compound & case & functional & remark & ¹⁷O C_Q [MHz] \\
\hline
low-density amorphous structure of InGaZnO4 at 5.24 grams per cubic centimetre & O atom (bonded to 1 In and 2 Ga; 3.82 Å from the defect) at interstitial H (charge +1; as a hydroxyl; nearest metals Ga at 2.3 Å, Zn at 2.5 Å, In at 2.6 Å, Ga at 2.8 Å and Zn at 3.4 Å) & HSE06 on r2SCAN geometries & such values missed their lab check; a learned potential made the glass; includes a lasting rearrangement of the glass & 5.80 \\